## AlN, Co_Al, charge +1, spin 5/2, about C3v symmetry, nucleus: Co with 4 N at 1.90 Å, part of the defect and with the most spin
PBEsol on HSE06 geometries results
remark: not checked against measurements
quadrupolar coupling constant C_Q of ⁵⁹Co: 10.2 MHz

## wz-CdS (P6_3mc) with Al substituting on 6.25% of the Cd sites, 1.2×10²¹ cm⁻³, periodically repeated neutral impurity, at the pure host's r2SCAN+rVV10 lattice constants, SOC not included
TASK on r²SCAN geometries results
remark: not checked against measurements; the Fermi level is uncertain
Fermi level relative to the conduction band minimum: 1.181 eV

## baddeleyite-type HfO2, nearest-neighbor Ba_Hf–Sn_Hf pair, charge -2, atom: Sn with 6 O at 1.95 to 2.17 Å, part of the defect
r2SCAN results
ground-state q_Bader(Sn): 2.54 e

## wurtzite GaN in P63mc, Ca on Ga's site next to a vacancy of Ga, net spin 2 μB at charge +2 and 1 μB at charge +1
r2SCAN results
remark: the same atoms are lower as another defect; one charge would lose its carrier to a band; from an extrapolated curve; such values missed their lab check
E_rel (q = +2, from the q = +1 geometry): 0.40 eV
Huang–Rhys factor S for relaxation in charge state +2 from the geometry of charge state +1: 11

## near-interface sulfur vacancy in the hBN/monolayer MoS2 heterostructure, 1.5 Å inside the MoS2 monolayer, measured from interface 1
TASK results
remark: one site in one model; one charge is only metastable; the defect moves or rebonds away from this site; includes a wider rearrangement of the stack; the same calculation in HSE06 missed its lab check
thermodynamic charge transition level ε(+1/0) relative to the valence band maximum of monolayer MoS2: -0.11 eV

## monoclinic ZrO2 in P21/c, Pt on Zr's site, charge -1, spin 1/2, about C1 symmetry, nucleus: O with 3 Zr at 2.08 to 2.19 Å and 1 Pt at 2.29 Å, 2.29 Å from the atom with the most spin
r²SCAN on HSE06 geometries results
remark: this charge is never the stable one; in a test radical the isotropic part was over 25% off the all-electron value
isotropic part of the ¹⁷O hyperfine tensor: -99.1 MHz
anisotropic part b of the ¹⁷O hyperfine interaction (A∥ = a_iso + 2b): -16.2 MHz

## isolated C atom on unsupported monolayer WSe2 (1H phase) with one upper-surface Se vacancy
transition-state theory on r²SCAN+rVV10 results
remark: not checked against measurements; bonds of the sheet break open; only between two bound sites, not for getting free; rough, by a factor of ten or more; no tunnelling
log10(k / s⁻¹) for passage through the sheet from the landing site on approach from above, 25 °C: -72.9
log10 of the prefactor for crossing the barrier through the sheet in s⁻¹ (from where it lands from above, 25 °C): 13.1
log10(k / s⁻¹) for passage through the sheet from the landing site on approach from above, 400 °C: -25.0
log10 of the prefactor for crossing the barrier through the sheet in s⁻¹ (from where it lands from above, 400 °C): 13.1

## cation-codoped polar orthorhombic ZrO2 containing Al (3.12% of cation sites) and V (3.12% of cation sites), zero stress, one Zr30AlVO64 special quasirandom structure (SQS)
LDA results
ε_r^S (static, mean): 28.3
low-frequency dielectric constant along [100], the long axis, at constant strain: 25.0
ε_b at fixed strain (static): 29.5
clamped static relative permittivity along the polar axis c: 30.3

## a-In-Ti-O (In:Ti = 5:1) containing an H_i defect, Fermi level at the conduction band edge, relative to ½H2
HISS results
remark: a learned potential made the glass; not checked against measurements; single trapped electrons weren't searched, and may be lower in hybrids
site-to-site standard deviation of the formation energy in charge state +1: 0.30 eV
site-to-site standard deviation of the defect formation energy (q = -1, hydride only for q = -1): 0.31 eV

## bare non-crystalline Al2O3, one impact of a neutral 35 eV Ar atom, at normal incidence, lateral offsets 0.79 Å from O (0.6 Å down from the top) and 0.88 Å from Al (1.2 Å down from the top), surface at 0 K, at F_max on the projectile
PBEsol on r²SCAN geometries results
remark: not checked against measurements; one trajectory, not a mean; a learned potential made the glass
potential energy referenced to the undisturbed surface and a distant projectile: 17.09 eV

## amorphous Si2N2O with 1.7 × 10¹⁴ NH2/cm², 3.4 × 10¹⁴ OH/cm² and 3.4 × 10¹⁴ NH/cm², etch step (*N)(*O)2Si(NH2) + HCl(g) → (*O)2SiCl(NH2) + *NH (HCl breaking the Si-N back bond), attack on the 1.72 Å bond of the Si with pre-reaction bonds to O (1.63, 1.64 Å) and N (1.71, 1.72 Å), in a cell of 1.18 nm²
r²SCAN+rVV10 results
remark: one patch of a glass that a learned potential made; one site of one small amorphous model; the surface is metastable, as it has a lower form
ΔE_ZPE of the transition state vs. separated reactants: 0.01 eV

## GaAs, Nb_Ga, charge state +1, 1 unpaired electron
r2SCAN results
remark: sensitive to a small gap between the defect's levels
spring constant along the Nb–As axis for each of the 4 nearest As atoms: 8.7 eV/Å²

## gaseous GeCl(OH)2, name: chlorodihydroxogermanium
binary-encounter-Bethe (BEB) theory on G0W0 levels//ωB97X-D3(BJ) results
remark: not checked against measurements
electron energy at the ionization cross section maximum: 78 eV

## InAs in F-43m, under a constant hydrostatic pressure of 8 GPa, in tension along [111], other stresses relaxed, stress and strain counted from the hydrostatic state
PBEsol results
tensile stress (true) at 25% extension: 14.8 GPa

## amorphous In-Ga-Zn oxide (In:Ga:Zn = 2:1:3), O atom (bonded to 2 Ga and 1 Zn; 3.25 Å from the defect) at interstitial H (charge -1; as a hydroxyl; nearest metals Zn at 2.4 Å, Ga at 2.4 Å, Zn at 2.4 Å, Zn at 2.7 Å and Ga at 3.1 Å)
r2SCAN results
remark: such values missed their lab check; a learned potential made the glass; it may ionize in a larger cell; metals trap two of the electrons, and in HSE06 such forms are almost never as stable as charge +1
¹⁷O QCC (C_Q): 4.52 MHz
asymmetry parameter of the nuclear quadrupole interaction: 0.57

## cubic MgZn3Se4 in P-43m, Cd_Zn, ordered phase of the alloy
HSE06 results
single stable charge state of the dopant: 0.00 e

## the transition state of the gas-phase protolysis Nb(CH3)3Cl2 + CH3OH → Nb(CH3O)(CH3)3Cl + HCl, singlet path
ωB97X-D3(BJ) results
Nb-Cl distance (breaking bond): 3.00 Å
MBO of the breaking Nb–Cl bond: 0.40
H-O distance (breaking bond): 1.25 Å
MBO of the breaking H–O bond: 0.34
Nb-O distance (forming bond): 2.02 Å
Mayer bond order between the bond-forming Nb and O atoms: 0.65

## aqueous cleavage of the Si-H bond of Si(OSiH3)(SiH3)2-H (a cluster model of silicon's native oxide) by HF with H3O⁺, 3 additional explicit water molecules, 1 M preassociated etchant, associative pathway
ωB97M-V/SMD//B3LYP-D4 results
remark: this method missed its lab check
Gibbs energy change ΔG for forming the prereaction complex from the separated reactants at 25 °C: 31.1 kJ mol⁻¹
free energy of TS1 with respect to the isolated reactants at 25 °C (Si–F formation with 2 H transfers): 56.6 kJ mol⁻¹
free energy of intermediate 1 (adduct) at 25 °C with respect to the separated reactants: 44.6 kJ mol⁻¹
ΔG(separated reactants → TS2) at 25 °C (H transfer): 56.5 kJ mol⁻¹
ΔG(separated reactants → adduct Int2) at 25 °C: 55.6 kJ mol⁻¹
relative free energy of TS3 with respect to the isolated reactants (Si-H scission and H transfer, at 25 °C): 82.1 kJ mol⁻¹

## amorphous multicomponent oxide with In, Ga and Zn cations in a mole ratio of 3:1:1, In atom (with a share of the trapped electrons; neighbours O at 2.12, 2.23, 2.25 and 2.28 Å; H at 2.03 Å; nearest metal Ga at 2.76 Å; 1.98 Å from the defect) at an O vacancy with one H 2.8 Å away (charge -1; as H on metal; the missing O was bonded to 3 In and 1 Ga; the metals nearest to the vacant site are Ga at 1.4 Å, In at 2.0 Å, In at 2.5 Å, In at 3.6 Å and Ga at 3.9 Å)
r²SCAN ΔSCF results
remark: not checked against measurements; a learned potential made the glass; metals trap two of the electrons, and in HSE06 such forms are almost never as stable as charge +1; without the cell's charged background, about 0.2 eV higher per unit of positive charge
core-electron binding energy shift ΔCEBE of In 3d from the In mean in the defect-free film: -0.20 eV

## bare Ta(110), Si atom (in SiH; bonded to H, and to 4 Ta of the surface) of reacted SiH2I2 (split into SiH (on Ta), H (on Ta) and 2 × I (on Ta)), coverage 0.81 per nm²
PBEsol ΔSCF on r²SCAN+rVV10 geometries results
remark: its lab check passed, but had no case like this; other products may be lower
BE(Si 2p3/2) relative to the Fermi edge with single-line experimental calibration: 98.50 eV

## Cl_O in amorphous In-Ga-Zn-O (In:Ga:Zn = 1:2:1), 3-fold O site, pre-defect distances 1.84/1.87 Å to Ga and 2.33 Å to Zn
DD-PBE0 results
remark: a learned potential made the glass; not checked against measurements; one site in one model
Fermi level, counted upwards from the conduction band minimum, at which the ion takes two electrons and parts into a neutral O vacancy and a distant ion (charge +1): 0.30 eV

## pristine Cu(100), surface Cu atom (bonded to 8 Cu, and to C and Co of the adsorbate; level with the adsorbate-free surface's top heavy atom) beside the adsorbed product of the step CoCp(CO)2 → Co(C5H5)(CO)* + CO*, surface concentration Γ = 0.99 nm⁻²
RPBE ΔSCF on r²SCAN+rVV10 geometries results
remark: its lab check passed, but had no case like this; the product may have lower forms
BE(Cu 2p3/2) relative to the Fermi edge with single-line experimental calibration: 932.91 eV
Cu 2p3/2 BE shift from the substrate signal: 0.10 eV

## clean β-Si3N4(0001) slab, C atom (in C3H7O; bonded to 3 H and C; C-C 1.52 Å) of reacted iPrOH (split into C3H7O (on Si) and H (on N)), surface concentration Γ = 0.67 nm⁻²
r²SCAN on r²SCAN+rVV10 geometries results
remark: the surface is metastable, as it has a lower form; other products may be lower
Bader atomic charge q(C) in the electronic ground state: 0.00 e
final-state partial charge on C from Bader analysis, including the charge of the core hole: -1.10 e
adsorbate Bader electron gain in the core-hole state (overstates charge transfer): 0.08

## added carbon atom in amorphous Ir45Ta55, one supercell, lowest-energy site, neighbors Ta 2.16, Ta 2.17, Ta 2.17, Ta 2.18, Ta 2.21, Ta 2.22 Å, no zero-point energy
PBEsol on rescaled r²SCAN geometries results
remark: not checked against measurements; a learned potential made the glass
solution energy per atom at the lowest-energy site, referenced to diamond: -1.82 eV

## bare In0.5Ga0.5As(110), C atom (bonded to O, and to Ga of the surface) of intact adsorbed CO, coverage 0.69 per nm²
r²SCAN ΔSCF on r²SCAN+rVV10 geometries results
remark: its lab check passed, but had no case like this; the alloy is an ordered stand-in; less sure, as electrons probably drifted into a level that the hole pulls down
binding energy E_b of the carbon 1s level with respect to the vacuum level of the surface without adsorbates (calibrated to one measured line): 292.14 eV

## RuTi in Pm-3m, Os migration by the vacancy mechanism, on Ti's site, paired with a vacancy of Ti
optB86b-vdW on r²SCAN geometries results
remark: not checked against measurements; an upper bound; activation energies built on it missed their lab check
activation energy for migration in three dimensions: 2.82 eV
peak energy of the highest impurity–vacancy exchange step, measured from the most strongly bound impurity–vacancy pair: 1.82 eV

## amorphous InGaZnO4 with 6.9 OH/nm², band of the bend of OH bonded to two Zn (mixed with the twist of SiH2 bonded to two O; torsion of OH bonded to Si; the higher in wavenumber of 2 such; one mode per cell) at the reacting site after the step O-SiH2(NEt2)* + H2O → O-SiH2(OH)* + HNEt2 (earlier: SiH2(NEt2)2 binds at O-H and loses NEt2 as HNEt2), 1.2 nm² supercell
r²SCAN+rVV10 results
remark: such values missed their lab check in r2SCAN+rVV10; one small patch, and a learned potential made the glass; the product may have lower forms
vibrational frequency in the harmonic approximation: 798 cm⁻¹
harmonic frequency with H replaced by D: 585 cm⁻¹

## inward hopping of S atoms at the stepped (211) facet of Rh, S coverage 1.4 × 10¹⁴ cm⁻², on-surface → subsurface (to 2.15 Å depth), lowest-energy site for each
r²SCAN+rVV10 + harmonic transition-state theory on rescaled rev-vdW-DF2 geometries and vibrations results
remark: not checked against measurements; the slab may have a lower magnetic state; rough, as the saddle is mainly a motion of other atoms; the saddle leads to a state with a displaced host atom
log₁₀ k (T = 200 °C, k in s⁻¹): -18.7
log₁₀ k (T = 300 °C, k in s⁻¹): -13.3
log₁₀ k (T = 400 °C, k in s⁻¹): -9.5

## amorphous InZnO_x (In/Zn = 1/3), O atom (neighbours Zn at 1.89 Å (which has 3 O), Zn at 2.06 Å (4 O), Zn at 2.06 Å (4 O), In at 2.25 Å (5 O); 1.57 Å from the defect) at an O vacancy (charge +2; the missing O was bonded to 1 In and 3 Zn; nearest metals Zn at 2.1 Å, Zn at 2.1 Å, In at 2.5 Å, Zn at 2.8 Å and In at 3.3 Å)
r²SCAN with half a core hole results
remark: such values missed their lab check; a learned potential made the glass
shift in the O K-edge absorption threshold with respect to the same atom without the defect: 0.27 eV
defect-induced shift of the same atom's O K-edge absorption centroid: 0.11 eV

## H interstitial in amorphous In-Ga-Zn-O (In:Ga:Zn = 3:2:1), 174-atom supercell, sample 3
DD-PBE0 + transition-state theory with r²SCAN prefactors results
remark: a learned potential made the glass; the activation energy is too high, to judge by measurements
log10 of the diffusion prefactor in cm²/s (charge +1, 100 to 400 °C): -0.2

## gas-phase ligand transfer SiH2(CH3)N(CH3)2 + SiH4 → SiH3N(CH3)2 + SiH3CH3
r²SCAN-D4//ωB97X-D3(BJ) results
remark: not checked against measurements
activation enthalpy at 298 K relative to the separated reactants on the singlet surface: 244.4 kJ mol⁻¹

## bixbyite In2O3 in Ia-3, F on O's site next to a vacancy of In, on the In site with 6 O neighbours at a mean 2.19 Å, net spin 2 μB at charge +2 and 1 μB at charge +1
HSE06 results
remark: the same atoms are lower as another defect
mass-weighted atomic displacement between the relaxed +2 and +1 charge states: 2.93 amu^½ Å
largest shift in atomic position between the relaxed +2 and +1 charge states: 0.17 Å